[HSE] O vacancy with added H near the interface of SiO2 on the polar faces of 4H-SiC, 2.6 Å into a-SiO2 from interface 1, SiO2/4H-SiC(0001) (Si face) (remark: one site in one model; the passivant doesn't stay bonded at the defect): net spin moment, q = 0 = 1 μB, H–Si bond length, the shortest bond of the H atom, in charge state 0 = 1.486 Å, IAO partial charge on H (charge state 0) = -0.13 e, highest Hirshfeld atomic spin density, on C, q = 0 = 0.65 μB
[HSE] O vacancy plus H close to the interface between amorphous Al2O3 and β-phase Ga2O3(-201), within non-crystalline Al2O3, 1.4 Å from interface no. 1 (remark: one site in one model; the passivant doesn't stay bonded at the defect; its depth differs with its charge; this method missed its lab check): (+3/+1) defect level above E_V of β-Ga2O3 = 3.20 eV